{"compound": "PtPdY2", "space_group": "P2_1/m, No. 11", "method": "DFT-r2SCAN", "plasma frequency ωp [eV]": 4.31, "rms band velocity at the Fermi level [×10⁵ m/s]": 4.97, "resistivity–mean free path product (ρλ) [×10⁻¹⁶ Ω m²]": 13.9, "ωp,min [eV]": 3.35, "maximum plasma energy ħω_p [eV]": 5.04, "product of resistivity and electron mean free path along the most favourable axis [×10⁻¹⁶ Ω m²]": 10.3}
{"compound": "PdCaF5", "space_group": "C2/c, No. 15", "method": "DFT-r2SCAN", "energy separation to the next valence band of the same spin [eV]": 0.95}
{"compound": "Sr6BiAlB6O18", "space_group": "R-3, No. 148", "method": "r²SCAN shifted to the HSE06 gap with spin–orbit coupling", "n(0)": 1.75, "electronic contribution to the dielectric constant": 3.06, "index of refraction n for 589 nm light": 1.78, "birefringence Δn at long wavelengths": 0.035, "589 nm birefringence": 0.038, "Abbe number Vd": 37}
{"compound": "Co2Sc2Si", "space_group": "Immm, No. 71", "method": "DFT-r2SCAN", "reflectivity (450 nm) [%]": 50, "reflectivity (550 nm) [%]": 53, "reflectivity (633 nm) [%]": 52, "reflectivity (650 nm) [%]": 52}